With r2SCAN meta-GGA, we obtain for the Ta4Ni3IrPt4 (100) surface (Pm) (spin-unpolarized) a γ_surf of 2.35 J m⁻².
Calculations on the Zn8Be8Ge15RuN32 (101) surface (P-4) with r2SCAN meta-GGA yield a γ_surf of 2.00 J m⁻².
Calculations on the ThCr2Si2-type SmCo2Si2 (001) surface (spin-unpolarized) with r2SCAN meta-GGA yield a γ_surf of 1.72 J m⁻².
With r2SCAN+D4, we obtain for the Si8Sb3As8 (0001) surface (P-3) a γ_surf of 0.09 J m⁻².
With r2SCAN meta-GGA, we obtain for the ScTiCo2Si2 (021) surface (Pmn21) a γ_surf of 2.15 J m⁻².
Calculations on the (100) surface of LaAsS (Pnma) with r2SCAN meta-GGA yield a γ_surf of 0.68 J m⁻².
Calculations on the Ba2IrTaO6 (110) surface (Fm-3m) with DFT (PBEsol) yield a γ_surf of 1.62 J m⁻².
Calculations on the ZnBe2S3 (010) surface (Cmc21) with r2SCAN+rVV10 yield a γ_surf of 0.73 J m⁻².
Calculations on the (111) surface of Na2MoO4 (Fddd) with r2SCAN meta-GGA yield a γ_surf of 0.25 J m⁻².
Calculations on the orthorhombic Ni4B3 (201) surface (spin-unpolarized) with r2SCAN meta-GGA yield a γ_surf of 2.47 J m⁻².
With r2SCAN meta-GGA, we obtain for the V6TcRu (314) surface (I4/mmm) a γ_surf of 3.32 J m⁻².
Calculations on the (001) surface of LiMoO2 (P-1) with r2SCAN meta-GGA yield a γ_surf of 1.13 J m⁻².